Simulation summary

Compound	Symmetry	System	Functional	Remark	Result
InGaZnO4 quenched into the amorphous state at 270 K ps⁻¹	-	O atom (bonded to 3 In and 1 Zn; 3.00 Å from the defect) at interstitial H (charge -1; as a hydroxyl; nearest metals In at 2.5 Å, In at 2.5 Å, In at 2.8 Å, Zn at 2.8 Å and In at 3.0 Å)	DFT (r2SCAN)	not checked against measurements; a learned potential made the glass; metals trap two of the electrons, and in HSE06 such forms are almost never as stable as charge +1; without the cell's charged background, about 0.2 eV higher per unit of positive charge; with the core hole its sign may differ	O 1s XPS binding energy shift (initial-state approximation) referenced to the mean of all O sites in the defect-free film -0.01 eV; initial-state oxygen 1s core-electron binding energy minus that of the same atom without the defect -0.66 eV
diamond cubic elemental silicon	Fd-3m, cubic	Zn-Ge pair (ZnSi–GeSi), charge 0, spin 1, about Cs symmetry, nucleus: Si with 4 Si at 2.36 to 2.37 Å, 7.73 Å from the atom with the most spin, mean of 2 alike	r²SCAN on HSE06 geometries	the ground state is unsure; the isotropic part lacks core polarization	²⁹Si a_iso -7.37 MHz; ²⁹Si dipolar hyperfine coupling T (A∥ = a_iso + 2T) -2.21 MHz
In2O3 in the amorphous state	-	In atom (bonded to 5 O; 3.87 Å from the defect) at an O vacancy (charge +2; the missing O was bonded to 4 In; nearest metals In at 2.2 Å, In at 2.5 Å, In at 2.9 Å, In at 3.0 Å and In at 3.6 Å)	HSE06 on r²SCAN geometries	such values missed their lab check, which had only other elements; a learned potential made the glass	¹¹⁵In NMR quadrupolar coupling parameter C_Q 277 MHz
amorphous In-Ga-Zn-O (In:Ga:Zn = 2:1:3)	-	O atom (bonded to 2 In and 2 Zn at 1.97 to 2.36 Å), defect-free, quenched sample 1	LAK on r²SCAN geometries	such values missed their lab check; a learned potential made the glass	nuclear quadrupole coupling constant C_Q of ¹⁷O 2.46 MHz
reaction Ir(C2H4)2Cp(g) + 5/2 HCHO(g) → Ir(s) + 9/2 C2H4(g) + 5/2 CO(g)	-	-	optB88-vdW//rev-vdW-DF2	this method missed its lab check, putting depositions too far uphill	ΔE_el for the reaction 0.59 eV; reaction Gibbs energy at 200 °C with all gaseous species at partial pressures of 1 bar -2.29 eV; reaction Gibbs energy at 300 °C with all gaseous species at partial pressures of 1 bar -2.85 eV; reaction Gibbs energy at 400 °C with all gaseous species at partial pressures of 1 bar -3.41 eV
NH2/NH-terminated amorphous Si3N4 (4.3 NH2/nm², 4.3 NH/nm²)	-	reaction C3H4F3S* → C3H3F3 + S* + H* at a full inhibitor layer of CF3C2H4SH (bound by CF3C2H4SH + NH2* → C3H4SF3* + NH3; 3.4 per nm²), 1.16 nm² cell	transition-state theory on r²SCAN+rVV10	this method missed its lab check on layers' densities and losses; its edge-sharing tetrahedra may be unusually reactive; one patch of a glass that a learned potential made; the slab has a lower form	Arrhenius E_a of the forward reaction at 250 °C 1.86 eV; log10 A_fwd (pre-exponential in s⁻¹, T = 250 °C) 13.0; log10(k_f/s⁻¹) at 250 °C -4.9; lg(k_rev/s⁻¹), T = 250 °C 3.6; Arrhenius activation energy for desorption of the gaseous product at 250 °C 0.40 eV; log10 of the attempt frequency for desorption of the volatile product in s⁻¹ at 250 °C 16.1
amorphous In-Ga-Zn oxide (In:Ga:Zn = 3:1:1)	-	Zn atom (neighbours O at 1.88, 1.95 and 1.97 Å; H at 1.68 Å; nearest metal Zn at 2.88 Å; 1.68 Å from the defect) at an O vacancy holding one H (charge -1; as H on metal; the missing O was bonded to 3 In; nearest metals In at 1.8 Å, In at 2.0 Å, In at 2.5 Å, Zn at 2.6 Å and In at 3.6 Å)	HSE06 ΔSCF on r²SCAN geometries	not checked against measurements; a learned potential made the glass; metals trap two of the electrons, and in HSE06 such forms are almost never as stable as charge +1; without the cell's charged background, about 0.2 eV higher per unit of positive charge	Zn 2p core-level binding energy shift relative to the Zn average in the defect-free film -0.35 eV
F segregated to the coincidence interface between Rh(111) and N-terminated wurtzite AlN(000-1)	-	substituting for Rh 2.9 Å from the interface plane, one solute atom per 0.75 nm², matched at 4:3 surface cells, rotated by 30°, AlN strained by -0.1% and -0.1%	DFT (r2SCAN)	not checked against measurements; an idealized interface, with no sites tried inside the AlN	dopant or impurity segregation energy, bulk Rh substitutional site as zero (negative if trapped) -0.25 eV
the reaction CH3NC(CH3)NCH* → CH3NC(CH3)NC* + H* on Co/Si-terminated CoSi(100)	-	-	harmonic transition-state theory on RPBE//rev-vdW-DF2	the saddle has no imaginary mode on a rigid slab; a much lower path may exist	log10 of the rate constant of the forward reaction in s⁻¹ at 200 °C 1.8; log10 of the rate constant of the forward reaction in s⁻¹ at 300 °C 3.7; log10 of the rate constant of the forward reaction in s⁻¹ at 400 °C 5.1; log10 of the backward rate constant in site⁻¹ s⁻¹ at 300 °C and unit coverages 6.7
reaction Ru(chd)* → Ru(cyclo[CH2CHCHCHCHCH])* + H* on Ru(10-15)	-	chd: 1,3-cyclohexadiene	harmonic transition-state theory on RPBE//rev-vdW-DF2	-	log10 of the rate constant of the forward reaction in s⁻¹ at 200 °C 10.4; log10 of the rate constant of the forward reaction in s⁻¹ at 300 °C 10.8; log10 of the rate constant of the forward reaction in s⁻¹ at 400 °C 11.1; log10 of the backward rate constant in site⁻¹ s⁻¹ at 300 °C and unit coverages 6.3
free-standing (110) slab of polar orthorhombic (Pca21) ZrO2 with 8 cation layers	-	polar axis c, with 3 HCl taken up on each face per 37 Å² cell	r²SCAN+rVV10	not checked against measurements	distance between cation planes 1 and 2, counting inward from the surface (average of top and bottom faces) 1.714 Å; distance between cation planes 2 and 3, counting inward from the surface (average of top and bottom faces) 1.986 Å; distance between cation planes 3 and 4, counting inward from the surface (average of top and bottom faces) 1.660 Å; distance between cation planes 4 and 5, counting inward from the surface (average of top and bottom faces) 2.018 Å
(101) surface of α-cristobalite SiO2 with a single-silanol density of 4.9 nm⁻²	-	Cl atom (in CH3Cl3Ta; bonded to Ta; accepting an H bond from O; one of 3 alike) of the adsorbed product of the step O-TaCl4* + AlMe3 → O-TaMeCl3* + AlMe2Cl (earlier: TaCl5 binds at O-H and loses Cl as HCl), coverage 0.61 per nm²	r²SCAN on r²SCAN+rVV10 geometries	the product may have lower forms	Bader atomic charge q(Cl) in the electronic ground state -0.57 e; atoms-in-molecules (AIM) charge on Cl with the core vacancy present and its charge counted 0.08 e; Bader electron gain ΔN of the adsorbate in response to core ionization (overestimates the transferred charge) 0.14; CLS_max − CLS_min for Cl 2p3/2 over like atoms (initial state) 0.25 eV
amorphous HfO2 surface with an OH density of 6.7 nm⁻²	-	(cyclopentadienyl)tris(dimethylamido)hafnium adsorbed on a full inhibitor layer of ethanethiol (bound by EtSH + OH* → C2H5S* + H2O; 3.3 per nm²), 1.19 nm² cell, gas at 10 Pa	transition-state theory on HSE06-D3(BJ)//r²SCAN+rVV10	not checked against measurements; one patch of a glass that a learned potential made; with estimated vibrations	log10 of the equilibrium site occupancy (fraction of sites) by the intact molecule at 250 °C, neglecting reactions -6.4
dissociative electron attachment to gas-phase TaF5(PH3) yielding F⁻ and TaF4(PH3)	-	-	B2GP-PLYP-D3(BJ)//ωB97X-D3(BJ)	not checked against measurements	0 K thermochemical threshold energy 2.87 eV
an O vacancy near the interface of amorphous Al2O3 on amorphous InGaZnO4	-	1.2 Å into the amorphous Al2O3 from interface 1, at a site bonded to 2 Al + 1 Ga	hybrid DFT (HSE06)	one site in one model; one charge is only metastable; includes a wider rearrangement of the stack; not converged with the cell's size; a lower structure may be missing; this method missed its lab check; includes rebonding	ΔQ between the relaxed geometries of charge states +2 and 0 31.2 amu^½ Å
a free-standing (101) film of 8 cation layers cut from polar orthorhombic (Pca21) Hf0.5Zr0.5O2	-	polar axis c, Hf and Zr in alternate planes, with 2 H2O taken up on each face and 1 × (H⁺ taken off on the positive face and H⁺ added on the negative face) per 37 Å² cell	r²SCAN+rVV10	not checked against measurements; sensitive to the arrangement of H	vacuum level difference between the polar faces (positive minus negative) 1.26 eV; ΔIP vs. bare film (bulk VBM reference, mean of both surfaces) -0.51 eV
rhodium aluminide	Pm-3m, cubic	γ-line for a rigid shift of 1/2[1-11] on the (110) plane	DFT (r2SCAN)	not checked against measurements	peak restoring shear stress from the GSFE curve, normal-only relaxation 12.98 GPa; generalised stacking fault energy at complete slip, with relaxation restricted to the normal direction 1314 mJ/m²
adsorbed H atom on the mixed Al–Sc termination of Al3Sc(111) in the presence of preadsorbed Cl (8.6 atoms nm⁻²)	-	1.16 nm² cell	rev-vdW-DF2	-	net Bader charge of the adsorbate -0.79 e; ΔWF on adsorption 0.00 eV; highest-frequency harmonic mode of the adsorbate 1301 cm^-1
α-aluminum(III) oxide	-	Se on the O site (SeO)	r²SCAN with HSE06 band edges	the host's gap may be too narrow	charge-state transition level (+/0) referenced to the VBM 2.54 eV; charge-state transition level (+/0) under the CBM 5.57 eV
SiCl2/NiAl(110) adsorption system with a bare substrate	-	coverage 1.08 per nm², intact	vdW-DF2	the same calculation in r2SCAN+rVV10 missed its lab check	adsorption energy E_ads (negative = exothermic) -1.32 eV
aqueous conversion of [Pb(NH3)2(OH)(H2O)]⁺ (distorted seesaw, singlet) to [Pb(NH3)2(OH)]⁺ (trigonal pyramidal, singlet)	-	balanced by liquid water	LC-ωPBE-D3(BJ)/SMD//B3LYP-D4 with no outer waters	not checked against measurements	standard Gibbs energy difference (products − reactants) at 25 °C -8.5 kJ mol⁻¹
gaseous CF3C≡CH	-	name: 3,3,3-trifluoropropyne	binary-encounter-Bethe (BEB) theory on Hartree-Fock orbitals with an ωB97M-V threshold	not checked against measurements	rate coefficient for ionization by electron impact (Maxwell–Boltzmann distribution, k_BT_e = 2 eV) 6.6e-17 m³/s; rate coefficient for ionization by electron impact (Maxwell–Boltzmann distribution, k_BT_e = 3 eV) 6.9e-16 m³/s; rate coefficient for ionization by electron impact (Maxwell–Boltzmann distribution, k_BT_e = 5 eV) 5.6e-15 m³/s; rate coefficient for ionization by electron impact (Maxwell–Boltzmann distribution, k_BT_e = 10 eV) 3.6e-14 m³/s
hexagonal rhenium diboride	-	(11-20) top surface, current along [1-100], single crystal with fully diffuse surfaces	r²SCAN + a Boltzmann size-effect model	not checked against measurements; its bulk resistivity comes from a calculation that missed its lab check	electrical resistivity as a 5 nm thin film at 295 K 25.8 uOhm cm; electrical resistivity as a 10 nm thin film at 295 K 19.7 uOhm cm; electrical resistivity as a 20 nm thin film at 295 K 16.2 uOhm cm
NaCl-type AlN with hafnium substituting for 4.17% of the cations and carbon for 4.17% of the anions	-	stress-free, one quasi-random Al46Hf2C2N46 cell	r²SCAN+rVV10	-	volume per cation site 16.92 Å3
the aqueous cleavage of the In-O bond of In(OH)F(H2O)-OIn(OH)2(H2O) (a cluster model of In2O3) by water	-	3 further explicit waters, in pure water, hydrolysis	ωB97M-V/SMD//B3LYP-D4	this method missed its lab check; the change with temperature is unreliable; the metal has fewer neighbors than in many solids, so may react far more easily than its film; the metal may hold too few waters; ωB97M-V's barriers on metals are below measured ones; forms with a further bridge, which can be much lower, were left out	Gibbs free energy barrier at 80 °C (largest rise from the reactants or any preceding minimum) 47.0 kJ mol⁻¹; log10 of the per-bond transition state theory rate in s⁻¹ at 80 °C in pure H2O 5.9; Gibbs free energy barrier at 160 °C (largest rise from the reactants or any preceding minimum) 48.1 kJ mol⁻¹; log10 of the per-bond transition state theory rate in s⁻¹ at 160 °C in pure H2O 7.1
organosilicate glass (SiCOH) with one methyl group to three Si (modelled as Si30C10O55H30)	-	reaction Si-O + NH3 → Si-NH2 + H-O of one molecule with one Si-O bond, at one 1.61 Å bond picked as typical, with the attacked Si bonded to 4 O, and the leaving O to 2 Si at an angle of 132° to the bond	transition-state theory on r²SCAN+rVV10	not checked against measurements; the glass is a bond-switching model; may be several orders of magnitude too high; no tunnelling or back reaction	log10 of the rate constant in s⁻¹ from the pre-reaction complex at 25 °C -21.2; log10 per-bond rate (s⁻¹, equilibrated with 1 bar of gas, 25 °C) -22.4
the aqueous cleavage of the Ge-O bond of GeH2(GeH3)-OH (a cluster model of germanium) by HCl	-	3 further explicit waters, etchant at 1 mol/L, its parts already together, associative path	PBE0-D3(BJ)/SMD//B3LYP-D4	this method missed its lab check; the change with temperature is unreliable	common logarithm of the transition-state theory (TST) rate per bond per second with 1 molar pre-associated etchant at 80 °C 7.8
In adsorbed on a freestanding phosphorene monolayer	-	-	r²SCAN+rVV10	depends on the cell's size; a carrier spreads over the cell; not checked against measurements	binding energy of the free neutral atom to the sheet (positive if bound) 1.82 eV
AlF3 (amorphous)	-	reaction Al* + 3 F* + 2 Hacac(g) → Al vacancy + AlF(acac)2(g) + 2 HF(g) at a top Al atom (originally bonded to 5 F), 1.39 nm² cell	RPBE//r²SCAN+rVV10	r2SCAN+rVV10 missed its lab check on which materials etch; one site of one small amorphous model	energy of the overall reaction per atom removed 1.91 eV
amorphous gallium zinc oxide with an atomic Ga:Zn ratio of 1:5	-	O atom (neighbours Ga at 1.84 Å (which has 3 O), Zn at 1.92 Å (4 O), Zn at 1.96 Å (4 O); 2.9 Å from the defect) at an O vacancy (charge +1; the missing O was bonded to 1 Ga and 2 Zn; nearest metals Ga at 1.8 Å, Zn at 1.9 Å, Zn at 2.6 Å, Zn at 2.8 Å and Zn at 2.9 Å)	DFT (r2SCAN)	a learned potential made the glass; this form is never the stable one in HSE06	local s spin magnetization inside the PAW sphere 0.005 electrons; atomic p spin population (PAW sphere) 0.059 electrons
RuAl(100) slab with one Ge atom substituted at the Ru site 4.3 Å below its Al-terminated surface	-	-	BEEF-vdW on rescaled rev-vdW-DF2 geometries	the same calculation in rev-vdW-DF2 missed its lab check on pure metals	formation energy of substitutional Ge on the Ru site (referenced to the elemental solids) 0.98 eV
reaction Mo(N(CH3)2)2* → Mo(CH3NCH2)(N(CH3)2)* + H* on Mo/N-terminated β-Mo2N(001)	-	-	optB88-vdW//rev-vdW-DF2	this method puts whole depositions too far uphill	reaction energy at infinite separation of the adsorbed species -0.18 eV